Crystal & Symmetry & Case & Functional & Remark & Result \\
\hline
sulfur on the oxygen site near the a-HfO$_{2}$/1L-MoS$_{2}$ interface & - & within a-HfO$_{2}$, 0.9 Å beyond interface 2, first shell of 3 Hf & r2SCAN+rVV10 & one site in one model; shallow levels aren't counted; a nearby site is lower; a lower state of another sort isn't counted; includes a wider rearrangement of the stack; a more oxidized form may be more stable & charge state of lowest formation energy for E$_{F}$ at the MoS$_{2}$ monolayer VBM 6 e; equilibrium charge state (E$_{F}$ at the 1L-MoS$_{2}$ CBM) 0.00 e \\
cubic In$_{2}$O$_{3}$ & - & nitrogen on the oxygen site neighboring nitrogen on the oxygen site, C2-symmetric defect with net charge +3 & r²SCAN & - & N–N bond length at the defect 1.183 Å; net spin magnetic moment 1 Bohr magnetons \\
reaction Ir(cod)(Cp)* → Ir(cyclo[CCH2CH2CHCHCH2CH2CH])(Cp)* + H* on Ir(211) precovered with 7.7 CO per nm² & - & 1.82 nm² cell, cod: 1,5-cyclooctadiene & optB88-vdW//rev-vdW-DF2 & the same calculation in rev-vdW-DF2 missed its lab check on clean surfaces' barriers; the clean surface was searched harder than the layer; it binds differently on the clean surface & change in apparent activation energy relative to the clean surface, both measured from the gas phase 1.69 eV \\
hydroxylated alpha-phase Al$_{2}$O$_{3}$ (0001) with 15.3 × 10¹⁴ bridging OH groups per cm² & - & C atom (bonded to 3 H and N; one of 6 alike) of intact adsorbed In(NMe2)3, adsorbate coverage of 0.73 per nm² & r2SCAN on r2SCAN+rVV10 geometries & - & ground-state Bader charge of C 0.37 e; q$_{Bader}$(C) with the core hole (hole charge included) -0.77 e; Bader electrons gained by the adsorbate upon core-hole creation (overestimates the charge transfer) 0.10; range of initial-state C 1s core-level shifts among like atoms (max − min) 0.21 eV \\
gas-phase ligand-exchange intermediate (reactants NbH$_{2}$Cl$_{3}$ + BH$_{3}$, products NbH$_{3}$Cl$_{2}$ + BH$_{2}$Cl) & - & in the singlet state, with the new bonds and those yet to be cleaved & ωB97X-D3(BJ) & - & B–Cl distance (bond formed in the reaction) 1.92 Å; B-Cl Mayer bond order (bond formed by the reaction) 0.83 \\
ordered Hf$_{0.5}$Zr$_{0.5}$O$_{2}$ & Pc & tantalum on the hafnium site neighboring the oxygen vacancy, polar orthorhombic phase, Hf and Zr in alternate (001) planes, charge 0, spin 1/2, on the O site with 2 Hf and 2 Zr at a mean 2.19 Å, about C1 symmetry, nucleus: O with 2 Zr at 2.02 to 2.18 Å and 1 Hf at 2.08 Å, 3.5 Å from the atom with the most spin & HSE06 & - & integrated p spin density inside the atomic PAW sphere 0.011 electrons \\
amorphous indium-zinc oxide (5:1 In:Zn) & - & O atom (bonded to 3 In; to 4 In without the defect; 2.58 Å from the defect) at an O vacancy holding one H (charge +1; as H on metal; the missing O was bonded to 2 In and 1 Zn; nearest metals Zn at 1.9 Å, In at 2.2 Å, In at 2.6 Å, Zn at 2.7 Å and In at 3.3 Å) & r²SCAN & such values missed their lab check; a learned potential made the glass; includes a lasting rearrangement of the glass & nuclear quadrupole coupling constant C_Q of ¹⁷O 5.43 MHz; asymmetry parameter of the nuclear quadrupole interaction 0.19 \\
pristine Al(111) & - & F atom (bonded to Mo; F-Mo 1.86 Å; one of 2 alike) of intact adsorbed MoF6, adsorbate coverage of 0.91 per nm² & r2SCAN ΔSCF on r2SCAN+rVV10 geometries & not checked against measurements; at best metastable, as a reacted form is lower; a charge-transfer final state, so the main line may lie higher & F 1s binding energy shift relative to F bonded to Mo in gas-phase MoF$_{6}$ (work function of the adsorbate-free surface added) -5.54 eV; electronic relaxation part of the work-function-corrected fluorine 1s XPS shift vs. F attached to Mo in MoF$_{6}$ vapour (Φ of the adsorbate-free surface added) -2.52 eV \\
V_O near the orthorhombic Hf$_{0.5}$Zr$_{0.5}$O$_{2}$(100)/amorphous Al$_{2}$O$_{3}$ interface & - & depth in a-Al$_{2}$O$_{3}$ = 0.7 Å, relative to interface 1 & HSE06 & one site in one model; the glass itself may hold the carrier; this method missed its lab check & trap level E$_{t}$(+1/0) referenced to E$_{V}$ of orthorhombic Hf$_{0.5}$Zr$_{0.5}$O$_{2}$ 4.76 eV \\
monoclinic HfO$_{2}$ & P2$_{1}$/c & sulfur on the oxygen site neighboring hydrogen at an interstitial site, O site with Hf coordination number 3 and average bond distance 2.08 Å, supercell moment 0 μB for charge +3, 1 μB for charge +2 & DD-r2SCAN & it has rearranged away from the named sites; a lower electronic state was found; one charge is never the lowest (negative U); the host also self-traps holes; such barriers missed their lab check, and real ones can be far lower & classical barrier to hole trapping by the defect in charge state +2, from configuration-coordinate curves 0.00 eV; hole capture barrier from Marcus theory (initial charge state +2) 0.00 eV \\
reaction Al(Me-amd)(CH3)2* → Al(Me-amd)(CH3)* + CH3* on Al-terminated Ni2Al3(10-11) & - & Me-amd: N,N'-dimethylacetamidinate & RPBE//rev-vdW-DF2 & this method puts whole depositions too far uphill & reaction energy for separately adsorbed reactants and products -0.83 eV \\
aqueous V-O scission with HF$_{2}$⁻ as the etching species (VO(OH)$_{2}$-OVO(OH)$_{2}$ cluster for V$_{2}$O$_{5}$) & - & 3 extra explicit H2O, [etchant] = 1 M, incoming ligand coordinates to the metal first & ωB97M-V/SMD//B3LYP-D4 & this method missed its lab check; in ωB97M-V/SMD it lies below a neighboring minimum, so is no barrier from that side; includes the metal's uptake of water; the metal may hold too few waters; forms with a further bridge, which can be much lower, were left out & Gibbs free energy of TS3 (H transfer) relative to the separated reactants at 25 °C 2.6 kJ/mol \\
amorphous In-Ga oxide (In:Ga = 1:5) & - & Ga atom (bonded to 4 O; 2.06 Å from the defect) at an O vacancy holding one H (charge +1; as H on metal; the missing O was bonded to 1 In and 2 Ga; nearest metals Ga at 1.9 Å, Ga at 2.1 Å, In at 2.2 Å, Ga at 3.6 Å and Ga at 3.6 Å) & LAK on r2SCAN geometries & such values missed their lab check; a learned potential made the glass; the sign means little, as η is near 1 & ⁷¹Ga quadrupole coupling constant (C_Q) -23.3 MHz \\
MoBr* + * → Mo* + Br* on Mo(111), with * a surface site & - & - & harmonic transition-state theory on rev-vdW-DF2 & this method missed its lab check on barriers; only an estimate, as no saddle converged & log10 of the forward rate coefficient in s⁻¹ at 200 °C 9.4; log10 of the forward rate coefficient in s⁻¹ at 300 °C 9.9; log10 of the forward rate coefficient in s⁻¹ at 400 °C 10.3; log10 of the reverse rate coefficient in s⁻¹ per surface site at 300 °C, for unit coverages of the reacting species 9.9 \\
reaction Rh(CH2CHCH2)(CO)2* → Rh(CH2CCH2)(CO)2* + H* on Si-terminated MnP-type RhSi(011) (axes b < a < c) precovered with 3.8 CH2CHCH2 per nm² & - & simulation cell of 1.58 nm² in the surface plane & r2SCAN+rVV10//rev-vdW-DF2 & the same calculation in rev-vdW-DF2 missed its lab check on clean surfaces' barriers; the layer has a lower arrangement that the search missed; the surface itself rearranges; the barrier may be too low, as DFT didn't follow the whole path & activation energy from the adsorbed reactant 1.63 eV; change in apparent activation energy relative to the clean surface, both measured from the gas phase 0.68 eV \\
cubic Y2O3 & Ia-3 & Ge on Y's site next to N on O's site, charge +1, spin 1/2, on the Y site with 6 O at a mean 2.28 Å, about C1 symmetry, nucleus: N with 1 Ge at 1.86 Å and 3 Y at 2.54 to 2.64 Å, part of the defect and with the most spin & HSE06 & - & ¹⁴N Fermi contact hyperfine constant 22.5 MHz; axial part b of the ¹⁴N hyperfine interaction (A∥ = a$_{iso}$ + 2b) 38.0 MHz; N↑ − N↓ in the atom's Voronoi cell 0.866 electrons; s-orbital spin population in the atom's PAW sphere 0.019 electrons; integrated p spin density inside the atomic PAW sphere 0.539 electrons \\
the reaction WOCl4* + Si* → WOCl3* + SiCl* on Si-terminated tetragonal WSi2(112) precovered with 12.1 O per nm² & - & 1.24 nm² cell & harmonic transition-state theory on RPBE//rev-vdW-DF2 & the surface itself rearranges; the layer rearranges into a higher form than its reference, and a lower one may exist; an adsorbed state may be short-lived; the barrier may be far too high, as the path may not begin at the reactant's lowest pose; may include a further rebuilding of the surface; a lower path may have been missed & log10 of the reverse rate coefficient in s⁻¹ per surface site at 300 °C, for unit coverages of the reacting species -21.4 \\
α-cristobalite SiO2(101) with 4.9 NH2 per nm² & - & C atom (in C4H10AlO; bonded to H, O and 2 C) of the adsorbed product of the step N-H* + AlMe2(OiPr) → N-AlMe(OiPr)* + CH4, coverage 0.61 per nm² & PBEsol ΔSCF on r2SCAN+rVV10 geometries & its lab check passed, but had no case like this; one of several forms of this termination; the surface is metastable, as it has a lower form; the product may have lower forms & E$_{B}$(C 1s) (adsorbate-free surface E$_{vac}$ = 0, calibrated to one experimental line) 290.43 eV \\
diamond cubic Si & Fd-3m & B on Si's site next to interstitial Ni, charge 0, spin 1/2, about Cs symmetry, nucleus: Ni with 1 B at 2.10 Å and 7 Si at 2.44 to 2.77 Å, part of the defect and with the most spin & HSE06 & transition-metal guests' couplings missed their lab check; the orbital term is left out, and may be large & ⁶¹Ni anisotropic hyperfine interaction constant b (A$_{∥}$ = a + 2b) -74.9 MHz \\
Zn diffusion along the coincidence interface of Cu(111) with C-terminated 3C-SiC(-1-1-1) & - & commensurate 13:9 interface supercell, rotated 13.9°, SiC strained -1.4%/-1.4% & RPBE & the same calculation in r2SCAN missed its lab check; an idealized interface & migration energy of the substitutional zinc–copper vacancy complex along [-101] 0.54 eV; migration energy of the substitutional zinc–copper vacancy complex along [1-21] 0.54 eV \\
gaseous InMe(dmae) & - & name: (2-dimethylaminoethoxo)(methyl)indium & binary-encounter-Bethe (BEB) theory on G0W0 levels//ωB97X-D3(BJ) & this method missed its lab check & peak value of the total electron ionisation cross-section Q$_{ion}$ 23.8 Å² \\
fluorinated wurtzite ZnO(10-10), with 11.9 F per nm² & - & surface Zn atom (bonded to 3 F and O, and to Cl of the adsorbate; 1.4 Å below the adsorbate-free surface's top heavy atom) beside reacted SiH2Cl2 (split into ClFH2Si (with F from the slab, with no bond to the surface) and Cl (on Zn)), coverage 0.75 per nm² & HSE06 ΔSCF on r2SCAN+rVV10 geometries & its lab check passed, but had no case like this; the surface is metastable, as it has a lower form; other products may be lower & E$_{B}$(Zn 2p3/2) − E$_{B}$(substrate Zn 2p3/2) 0.85 eV \\
ordered AlSb$_{0.75}$As$_{0.25}$ & P-43m & selenium on the arsenic site, atomically ordered alloy, each species in equilibrium with its pure elemental phase & r2SCAN+rVV10 with HSE06 band edges & not checked against measurements & defect formation energy E^f for a mid-gap Fermi level -0.14 eV; equilibrium charge state for a mid-gap Fermi level 1 e \\
beta-Ga2O3 & C2/m & Al on Ga's site next to interstitial O, charge +1, at a 6-fold site of Ga and a 3-fold site of O, C1 symmetry & RPBE at r2SCAN's lattice & - & O–O bond length at the defect 1.351 Å; mean separation of the defect's aluminum atom from 4 neighbouring oxygen atoms 1.883 Å \\